DFT results

Q: What does DFT-r2SCAN give for the Mössbauer signal from 193Ir nuclei in CrRu6Ir2 (C2/m)?
A: The isomer shift against Ir metal (Ir) is 1.03 mm/s.